- CuInCr₄Se₈ [#119], As atom occupying a Se lattice site (AsSe) (next to 3 Cr and 1 Cu), 1 in 16: PBEsol mean density of states in a window of roughly ±0.4 eV centred on EF 0.219 states/eV per atom, spin polarisation near the Fermi level 55.44 %, cell spin magnetic moment 22.57 μB, largest on-site spin moment 2.888 μB
- TaMnGe [#189], W atom occupying a Ta lattice site (WTa), 1 in 9: PBEsol (remark: doubtful) mean density of states in a window of roughly ±0.4 eV centred on EF 0.601 states/eV per atom, spin polarisation near the Fermi level 1.70 %, cell spin magnetic moment 3.127 μB, largest on-site spin moment 1.859 μB